First-principles data

| Compound | Space group | Method | Result |
|---|---|---|---|
| HfTiN2 | P4/mmm | r2SCAN+rVV10 | density 9.95 g/cm³; energy above competing phases 49 meV/atom; cohesive energy 7.29 eV/atom; states at Fermi level 0.39 per eV per atom |
| In4SnSe4 | Pa-3 | r2SCAN+rVV10 | density 5.70 g/cm³; energy above competing phases -17 meV/atom; cohesive energy 3.36 eV/atom |